DFT results

Formula & Space group & System & Method & Remark & Result & measured \\
\hline
rhombohedral hafnium gallium nitride Hf2GaN & R3m & - & DFT-r2SCAN & - & density of states within about 0.2 eV of the Fermi level 0.326 states/eV per atom; mean Fermi velocity 5.602 10⁵ m/s & - \\
ZrTi4Fe5 & P4/mmm & (110) surface, 8.4 Å film & DFT-PBEsol & - & density of states within about 0.2 eV of the Fermi level 1.019 states/eV per atom & - \\
hexagonal nickel titanium germanide Ni6TiGe4 & P-6m2 & - & DFT-r2SCAN & - & volume 13 Å³ per atom & - \\
MnRh2Al3 & P4/mmm & - & DFT-r2SCAN & doubtful & energy of formation -0.9 eV per atom & - \\
Chevrel-phase Mo3Te4 & - & - & DFT-r2SCAN & - & calculated widest gap near the Fermi level 0.858 eV; calculated gap between filled and empty levels 0.034 eV & band gap = 0 eV (hR15, a metal, no gap) \\
monoclinic ZrSn2S4Se2 & C2/m & - & r²SCAN+rVV10 & - & mean electron mass 0.74 electron masses & - \\
Co3NiMn4 & Im-3m & - & PET-OMat-S (machine-learned potential) & - & bulk modulus 163 GPa & - \\
monoclinic Mg2Cd8S6TeSe3 & Pm & - & DFT-r2SCAN & - & volume 27 Å³ per atom & - \\